First-principles data

With DFT-PBE, we obtain for TaC in No. 139 a DOS within ~0.4 eV of EF of 0.312 states/eV per atom. With DFT (r2SCAN), we obtain for L21 TiRu2Al a DOS within ~0.2 eV of EF of 0.846 states/eV per atom and a mean Fermi velocity ⟨vF⟩ of 3.507 10⁵ m/s. With r²SCAN+rVV10, we obtain for a two-dimensional crystal of As3Sb3Se4Te5 (remark: doubtful) an electron affinity χ of 4.1 eV. With DFT-PBEsol, we obtain for Si_i× in CaF2-type CoSi2 (supercell size: 48 atoms, chemical potential limit: Co-rich) (remark: doubtful: it includes the strain energy of another functional's geometry) a defect formation enthalpy ΔHf of 2.4 eV.